First-principles data

NiY₂As [Amm2] by r2SCAN -> stiffness coefficient c44 50.5 GPa, stiffness coefficient c55 59.5 GPa, stiffness coefficient c66 70.1 GPa
C₂H₃O₃PPb [R3̄] by r²SCAN+rVV10 -> stiffness coefficient c15 -0.6 GPa
RhMg₂La [Cmcm] by r2SCAN -> stiffness coefficient c11 70.0 GPa, stiffness coefficient c12 26.0 GPa, stiffness coefficient c13 52.0 GPa, stiffness coefficient c22 102 GPa, stiffness coefficient c23 37.7 GPa, stiffness coefficient c33 70.0 GPa
Na₃ThP₃O₁₁ [P1̄] by r2SCAN -> stiffness coefficient c44 24.6 GPa, stiffness coefficient c55 37.6 GPa, stiffness coefficient c66 21.8 GPa, stiffness coefficient c14 -2.4 GPa, stiffness coefficient c15 5.1 GPa, stiffness coefficient c16 -7.0 GPa
Ir₃TaLa₂ [R3̄m] by r2SCAN -> stiffness coefficient c11 240 GPa, stiffness coefficient c12 87.1 GPa, stiffness coefficient c13 125 GPa, stiffness coefficient c33 324 GPa, stiffness coefficient c44 41.5 GPa, stiffness coefficient c14 5.4 GPa
GaNa₃B₄O₉ [P2₁/m] by r2SCAN -> stiffness coefficient c44 48.5 GPa, stiffness coefficient c55 27.8 GPa, stiffness coefficient c66 22.8 GPa, stiffness coefficient c15 -14.3 GPa, stiffness coefficient c25 1.6 GPa, stiffness coefficient c35 -16.3 GPa
Zr2CoRh [Pmn21] by r2SCAN -> stiffness coefficient c11 206 GPa, stiffness coefficient c12 106 GPa, stiffness coefficient c13 135 GPa, stiffness coefficient c22 161 GPa, stiffness coefficient c23 126 GPa, stiffness coefficient c33 204 GPa
PtZrHf₂ [P4/mmm] by r2SCAN -> stiffness coefficient c11 226 GPa, stiffness coefficient c12 97.2 GPa, stiffness coefficient c13 103 GPa, stiffness coefficient c33 152 GPa, stiffness coefficient c44 77.4 GPa, stiffness coefficient c66 55.1 GPa
In2Ga5Al [P-1] by r2SCAN -> stiffness coefficient c44 17.7 GPa, stiffness coefficient c55 21.2 GPa, stiffness coefficient c66 30.8 GPa, stiffness coefficient c14 7.5 GPa, stiffness coefficient c15 7.3 GPa, stiffness coefficient c16 -7.3 GPa
CuTmB₅O₁₀ [Ibam] by r2SCAN -> stiffness coefficient c11 124 GPa, stiffness coefficient c12 67.0 GPa, stiffness coefficient c13 50.0 GPa, stiffness coefficient c22 325 GPa, stiffness coefficient c23 189 GPa, stiffness coefficient c33 478 GPa
MnCrVS4 [Cm] by r2SCAN -> stiffness coefficient c46 2.8 GPa
MoFeSn [F-43m] by r2SCAN -> stiffness coefficient c11 336 GPa, stiffness coefficient c12 114 GPa, stiffness coefficient c44 43.3 GPa
C₂₆H₂₂N₄O₆ [P1̄] by r²SCAN+rVV10 -> stiffness coefficient c24 2.2 GPa, stiffness coefficient c25 0.8 GPa, stiffness coefficient c26 5.7 GPa, stiffness coefficient c34 -4.7 GPa, stiffness coefficient c35 -3.6 GPa, stiffness coefficient c36 1.0 GPa
C18H30CdN4O6S2 [P-1] by r²SCAN+rVV10 -> stiffness coefficient c45 -0.3 GPa, stiffness coefficient c46 -0.6 GPa, stiffness coefficient c56 0.6 GPa
AlNi₆Fe [P4/mmm] by r2SCAN -> stiffness coefficient c11 289 GPa, stiffness coefficient c12 163 GPa, stiffness coefficient c13 166 GPa, stiffness coefficient c33 289 GPa, stiffness coefficient c44 153 GPa, stiffness coefficient c66 149 GPa
KSr₄B₃O₉ [Ama2] by r2SCAN -> stiffness coefficient c11 166 GPa, stiffness coefficient c12 51.1 GPa, stiffness coefficient c13 51.4 GPa, stiffness coefficient c22 124 GPa, stiffness coefficient c23 54.4 GPa, stiffness coefficient c33 162 GPa
Y3PdN [Cmcm] by r2SCAN -> stiffness coefficient c11 161 GPa, stiffness coefficient c12 63.3 GPa, stiffness coefficient c13 63.6 GPa, stiffness coefficient c22 155 GPa, stiffness coefficient c23 64.8 GPa, stiffness coefficient c33 136 GPa
ZnAgF₆ [R3̄] by r2SCAN -> stiffness coefficient c15 -1.1 GPa
Zn₄LaCa₂Si₄ [Immm] by r2SCAN -> stiffness coefficient c11 160 GPa, stiffness coefficient c12 37.8 GPa, stiffness coefficient c13 43.5 GPa, stiffness coefficient c22 116 GPa, stiffness coefficient c23 38.0 GPa, stiffness coefficient c33 161 GPa
C₁₀H₁₅Cl [P1̄] by r²SCAN+rVV10 -> stiffness coefficient c44 7.1 GPa, stiffness coefficient c55 4.1 GPa, stiffness coefficient c66 3.7 GPa, stiffness coefficient c14 0.1 GPa, stiffness coefficient c15 -0.5 GPa, stiffness coefficient c16 0.2 GPa
C₆H₅AsN₂S₂ [P1̄] by r²SCAN+rVV10 -> stiffness coefficient c24 0.8 GPa, stiffness coefficient c25 -0.4 GPa, stiffness coefficient c26 5.9 GPa, stiffness coefficient c34 3.4 GPa, stiffness coefficient c35 -1.5 GPa, stiffness coefficient c36 -2.8 GPa
Ga₂In₅Ag₄ [P1̄] by r2SCAN -> stiffness coefficient c11 106 GPa, stiffness coefficient c12 47.6 GPa, stiffness coefficient c13 43.0 GPa, stiffness coefficient c22 67.7 GPa, stiffness coefficient c23 51.1 GPa, stiffness coefficient c33 103 GPa
half-Heusler HfRhAs [F-43m] by r2SCAN -> stiffness coefficient c11 226 GPa, stiffness coefficient c12 135 GPa, stiffness coefficient c44 75.2 GPa
ZrY [Cmcm] by r2SCAN -> stiffness coefficient c11 117 GPa, stiffness coefficient c12 30.7 GPa, stiffness coefficient c13 25.4 GPa, stiffness coefficient c22 102 GPa, stiffness coefficient c23 35.6 GPa, stiffness coefficient c33 129 GPa